At the GGA-PBEsol level, Cu3SbTe2S2 [P1] shows a DOS within ~0.4 eV of EF of 0.417 states/eV per atom and an E_mix (ref. Cu3SbS4 and Cu3SbTe4, both I-42m) of 15.47 meV per atom.
According to r²SCAN, Fe_Ir (next to 6 Al, 4 Ir, 2 Ru and 2 Ti) in Al4Ir3Ru3Ti2 [Imm2] (1 in every 6 substituted) has a DOS within ~0.4 eV of EF of 0.349 states/eV per atom.
According to GGA-PBEsol, a neutral Sc interstitial in Sc4Sb3Se [Cmmm] (32-atom cell) has a DOS within ~0.4 eV of EF of 0.430 states/eV per atom.
According to HSE12s, Al5W [P6_322] has a DOS within ~0.4 eV of EF of 0.151 states/eV per atom.